First-principles data

- layer of N adatoms on Al/Ni-terminated NiAl(110), N coverage of 10.0 atoms/nm²: rev-vdW-DF2 (remark: this method missed its lab check on pure metals; the layer reconstructs the surface, and other reconstructions may be lower; metastable, as a structure with a displaced host atom lies over 1 eV lower) mean adsorption energy per adsorbed N atom with respect to gaseous NH3 minus 3/2 H2, negative = exothermic 0.85 eV
- a layer of atomic N on the Si-terminated TaSi2(10-12) surface, 9.8 N atoms/nm²: RPBE on rescaled rev-vdW-DF2 geometries (remark: the same calculation in rev-vdW-DF2 missed its lab check on pure metals; the layer reconstructs the surface, and other reconstructions may be lower) mean adsorption energy per adsorbed N atom with respect to gaseous NH3 minus 3/2 H2, negative = exothermic 0.30 eV
- layer of N atoms adsorbed on the (111) surface of NiSi2 terminated by Si, N coverage of 5.9 atoms/nm²: RPBE on rescaled rev-vdW-DF2 geometries (remark: the same calculation in rev-vdW-DF2 missed its lab check on pure metals; the layer reconstructs the surface, and other reconstructions may be lower) mean adsorption energy per adsorbed N atom with respect to gaseous NH3 minus 3/2 H2, negative = exothermic 1.32 eV
- layer of atomic N on the Si-terminated C49-TiSi2(021) surface, axes a < c < b, 4.9 N atoms/nm²: BEEF-vdW on rescaled rev-vdW-DF2 geometries (remark: the same calculation in rev-vdW-DF2 missed its lab check on pure metals; the real surface would probably be partly covered by its own adatoms) mean adsorption energy per adsorbed N atom with respect to gaseous NH3 minus 3/2 H2, negative = exothermic -0.25 eV